According to DFT-PBEsol, CrB4 (chromium boride) (#71) has a near-Fermi-level density of states (DOS, window half-width ≈ 0.2 eV) of 0.100 states/eV per atom.